Simulation summary

one-shot HSE06 on r²SCAN+rVV10 orbitals and geometries run on a free-standing (110) film of 8 cation layers cut from monoclinic (P21/c) ZrO2, at -1.5% biaxial strain, bare (remark: this method missed its lab check; the k-mesh can miss a band edge) finished: ionisation potential from the bulk valence band maximum averaged over the two faces = 6.92 eV
r²SCAN on HSE06 geometries run on InGaZnO4 in P2/m, Cr on Ga's site, Ga and Zn ordered in rows, charge +1, spin 1, about Cs symmetry, nucleus: O with 1 Cr at 1.81 Å, 1 Ga at 1.95 Å and 1 Zn at 2.06 Å, 1.81 Å from the atom with the most spin, mean of 2 alike finished: eQV_zz/h at the ¹⁷O nucleus = 6.01 MHz, atomic spin population (Voronoi partitioning) = 0.015 electrons
transition-state theory on PBE0-D3(BJ) on r²SCAN+rVV10 geometries run on amorphous SiOCN (hydrogen content 11 at.%, cell composition Si₄₀O₄₀N₁₈C₁₀H₁₄), one NH3 molecule (remark: not checked against measurements; the glass is a bond-switching model; may hold only below about 10^1 Pa; uncertain by an order of magnitude or more; a real film may be far more permeable) finished: log10 of the permeability coefficient in mol/(m·s·Pa) at infinite dilution and 25 °C, median over 5 simulation cells = -23.6
r²SCAN on r²SCAN+rVV10 geometries run on OSG (SiCOH) with two methyl groups per three Si atoms (modeled as Si₂₇C₁₈O₄₅H₅₄), one Ar atom (remark: not checked against measurements; the glass is a bond-switching model) finished: solution energy at the most stable site (relative to the free gas, negative if bound, median of 5 cells) = -0.06 eV
LAK run on NbSn2 in Fddd, r2SCAN structure, axes a < b < c finished: ballistic-limit conductance per cross-sectional area, current crossing the (001) plane = 0.292 ×10¹⁵ S/m², ballistic-limit conductance per cross-sectional area, current crossing the (100) plane = 0.349 ×10¹⁵ S/m², ballistic-limit conductance per cross-sectional area, current crossing the (010) plane = 0.407 ×10¹⁵ S/m², ballistic-limit conductance per cross-sectional area, current crossing the (110) plane = 0.374 ×10¹⁵ S/m², ballistic-limit conductance per cross-sectional area, current crossing the (101) plane = 0.346 ×10¹⁵ S/m², ballistic-limit conductance per cross-sectional area, current crossing the (011) plane = 0.398 ×10¹⁵ S/m²
RPA@PBEsol//r²SCAN+rVV10 run on pyridine adsorbed on dried amorphous SiO2, with strained, exposed Si and 1.4 free OH per nm², coverage 0.69 per nm², intact (remark: the same calculation in CCSD(T)-corrected RPA+rSE missed its lab check; one small patch, and a learned potential made the glass; the surface is metastable, as it has a lower form) finished: electronic adsorption energy ΔE_ads, exothermic negative = -1.74 eV
GGA-PBEsol run on monoclinic (P21/c) ZrO2 with Ba on 3.12% of the cation sites and compensating vacancies on 1.56% of the O sites, clamped to the polar phase's (001) plane at +2% biaxial strain, in its own lowest orientation, one quasi-random Zr31BaO63 cell (remark: not checked against measurements) finished: calculated bandgap energy (counting any defect levels) = 3.64 eV
ωB97M-V//ωB97X-D3(BJ) run on gaseous AlI3, name: aluminium triiodide finished: change in cation energy upon geometry optimization from the neutral structure = -0.44 eV, anion energy change on optimisation from the neutral molecule's geometry = -1.40 eV
r²SCAN+rVV10 run on clean AlN(101̄0) surface, C atom (bonded to 3 H and N; one of 2 alike) of intact adsorbed SiMe3(NMe2), coverage 1.08 per nm² (remark: at best metastable, as a reacted form is lower) finished: bonded C–H distance = 1.09 angstrom, bonded C–N distance = 1.49 angstrom, perpendicular height above the outermost heavy atom of the adsorbate-free substrate = 2.5 angstrom
transition-state theory on ωB97M-V//r²SCAN+rVV10 run on amorphous HfO2 with 6.7 OH per nm², reaction Hf(NEtMe)4 → HfC12H32N4(H)* (in which the surface's O-H bond parts, with what it took from the surface in brackets; Hf(NEtMe)4 = tetrakis(ethylmethylamido)hafnium) at a full inhibitor layer of acetic acid (bound by AcOH + OH* → C2H3O2* + H2O; 6.7 per nm²), less one molecule per cell,, 1.19 nm² cell, gas at 10 Pa (remark: not checked against measurements; crowded by its periodic images; one patch of a glass that a learned potential made; the product can fall back, so it assumes a further step that takes 1 s; with estimated vibrations) finished: log₁₀ of the net reaction rate per surface site (s⁻¹) at 150 °C, side reactions ignored = -3.0, log₁₀ of the net reaction rate per surface site (s⁻¹) at 250 °C, side reactions ignored = -3.7, log₁₀ of the net reaction rate per surface site (s⁻¹) at 350 °C, side reactions ignored = -5.2
RPBE run on Co1 Si2 in Fm3̄m, Ta substituting for Co in an off-center position (remark: not checked against measurements) finished: relative formation energy of Ta (most stable site = 0) under extreme Co-rich conditions, at which a native defect forms at no energy cost = 1.95 eV, relative formation energy of Ta (most stable site = 0) under extreme Si-rich conditions, at which a native defect forms at no energy cost = 0.99 eV, ΔEf relative to the most stable Ta site (midpoint chemical potentials) = 1.44 eV
B3LYP-D4/C-PCM run on aqueous cleavage of the As-O bond of As(OH)2-OAs(OH)2 (a cluster model of the native oxide of a III-V compound of As) by HF with H3O⁺, 3 further explicit waters, etchant at 1 mol/L, its parts already together, direct path with no adduct (remark: this method missed its lab check) finished: Gibbs free energy rise ΔG (25 °C, between the two barrier-defining points of ωB97M-V) = 38.0 kJ mol⁻¹
r²SCAN+rVV10 run on CH3F adsorbed on hydroxylated anatase TiO2(001), with 4.7 terminal OH per nm², coverage 0.78 per nm², intact (remark: the real surface's reconstruction is left out) finished: minimum H-bond length, surface O-H···F (H···acceptor distance) = 1.72 angstrom, largest Δd(C-F) on adsorption = 0.026 angstrom, largest Δd(C-H) on adsorption = -0.004 angstrom
PBEsol + harmonic transition-state theory on rescaled r²SCAN geometries and vibrations run on an extra O atom in amorphous Ta36Si14N50, mean over cells, no tunneling (remark: not checked against measurements; one hop may have a higher saddle; the chain of hops may not join up in DFT; the glass itself settled at a site, which makes this unsure; a cell of the glass isn't fully settled; leaves out a cell with no converged saddle; for H in metallic glasses such barriers are mostly above the measured ones; a learned potential made the glass; may be off by several orders of magnitude) finished: decadic logarithm of the 25 °C diffusion constant in m²/s = -50.2, decadic logarithm of the 100 °C diffusion constant in m²/s = -41.5, decadic logarithm of the 400 °C diffusion constant in m²/s = -25.9
optB88-vdW//rev-vdW-DF2 run on the reaction Co(Cp)* + O* → Co(cyclo[CCHCHCHCH])* + OH* on Co(0001) (remark: the same calculation in rev-vdW-DF2 missed its lab check) finished: activation energy Ea (reference: reactants adsorbed separately) = 1.55 eV
r²SCAN+rVV10//rev-vdW-DF2 run on Ni(acac)2* → Ni(CH₃C(O)CHC(CH₂)O)(acac)* + H* on Ni(111), acac: acetylacetonate (remark: the same calculation in rev-vdW-DF2 missed its lab check) finished: energy of the activated complex relative to the reactant in the gas phase = -2.76 eV